First-principles data

compound  case  method  remark  base-10 logarithm of the reaction probability per incident gas molecule at 300 °C, if not blocked by the layer
the reaction H2O2* → OOH* + H* on Rh(111) precovered with 1.9 (Cp) per nm²  1.57 nm² cell  harmonic transition-state theory on RPBE//rev-vdW-DF2  any barrier to entering the layer is left out; may be too fast, as any rise to the separated fragments isn't counted; a reactant or product has no intact minimum; further bonds break past the saddle  -6.6
the reaction O2* → 2 O* on Ru(0001) precovered with 1.3 hfac per nm²  1.59 nm² cell, hfac: hexafluoroacetylacetonate  harmonic transition-state theory on rev-vdW-DF2  this method missed its lab check on clean surfaces' barriers; any barrier to entering the layer is left out; no saddle was found on the path  0.0
reaction Ir(MeCp)(chd)* → Ir(chd)* + (MeCp)* on Ir(211) precovered with 1.6 (MeCp) per nm²  1.82 nm² cell, chd: 1,3-cyclohexadiene  harmonic transition-state theory on RPBE//rev-vdW-DF2  may be too fast, as any rise to the separated fragments isn't counted  -17.6
CH3CH(CH3)OH* → CH3CH(CH2)OH* + H* on acac-precovered Mo(110) (2.3 acac/nm²)  1.75 nm² cell, acac: acetylacetonate  harmonic transition-state theory on r2SCAN+rVV10//rev-vdW-DF2  the same calculation in rev-vdW-DF2 missed its lab check on clean surfaces' barriers; the layer has a lower arrangement that the search missed; any barrier to entering the layer is left out; may be too fast, as any rise to the separated fragments isn't counted  -3.4